Simulation summary

Calculations on a freestanding HfO2 membrane with (101) faces and 8 cation layers, derived from the polar oIII polymorph (Pca2_1) (c is the polar axis, positive surface N-doped and negative surface F-doped, each on 1 of its O sites per 36 Å² cell) with r²SCAN+rVV10 (remark: the same calculation in HSE06 missed its lab check; the k-mesh can miss a band edge) yield an IP (bulk VBM, P⁺ surface) of 6.86 eV and an E_vac − E_VBM(bulk) at the negative polar surface of 7.59 eV.
With one-shot HSE06 on r²SCAN+rVV10 orbitals and geometries, we obtain for a free-standing (001) film of 6 cation layers cut from tetragonal (P42/nmc) ZrO2 (indexed on a 3.6 × 3.6 × 5.2 Å cell, with 2 × (O replaced by 2 F) on each face per 26 Å² cell) (remark: this method missed its lab check; it may have no barrier to the lower form; only metastable; the k-mesh can miss a band edge) a bulk-referenced ionization potential on the side with the higher vacuum level of 9.45 eV and an ionization energy from the bulk VBM at the surface with the lower vacuum level of 9.42 eV.
With one-shot HSE06 on r²SCAN+rVV10 orbitals and geometries, we obtain for a freestanding Hf0.5Zr0.5O2 membrane with (101) faces and 8 cation layers, derived from the polar oIII polymorph (Pca2_1) (spontaneous polarization along c, Hf and Zr on alternating atomic planes, 2:1 F-for-O exchange, 1 O replaced per 37 Å² of each surface) (remark: this method missed its lab check; it may have no barrier to the lower form; only metastable; the k-mesh can miss a band edge) an IP (bulk VBM, P⁺ surface) of 8.25 eV and an E_vac − E_VBM(bulk) at the negative polar surface of 10.11 eV.